| compound | space group | system | method | remark | isotropic HFCC of magnesium-25 [MHz] | axial component b of the ²⁵Mg hyperfine tensor (A∥ = A_iso + 2b) [MHz] |
|---|---|---|---|---|---|---|
| diamond (carbon) | - | Mg_C-Sn_C, charge -1, spin 1/2, about C1 symmetry, nucleus: Mg with 9 C at 1.82 to 2.07 Å and 1 Sn at 2.30 Å, part of the defect, 1.82 Å from the atom with the most spin | PBEsol on HSE06 geometries | the isotropic part lacks core polarization | 1.93 | -0.24 |
| MgO | Fm-3m | Ag on Mg's site, charge 0, spin 1/2, about D4h symmetry, nucleus: Mg with 6 O at 1.99 to 2.12 Å, 4.25 Å from the atom with the most spin, mean of 4 alike | DFT-HSE06 | the isotropic part lacks core polarization | -0.71 | -0.18 |